Calculated properties

Crystal  Space group  System  Functional  Remark  Result
zinc-blende InP  F-43m  S migration by the interstitial mechanism, path: the lowest for long-range travel, charge 0  PBEsol  -  migration barrier 0.79 eV
MoC  P-6m2, no. 187  vacancy-assisted tantalum migration, on Mo's site, paired with a vacancy of Mo  optB86b-vdW on r2SCAN geometries  not checked against measurements; activation energies built on it missed their lab check  migration barrier (within the (001) plane) 3.11 eV; upper bound on the migration barrier (in all three dimensions) 3.24 eV; top of the highest hop in which the guest moves (above the lowest guest-vacancy pair) 2.64 eV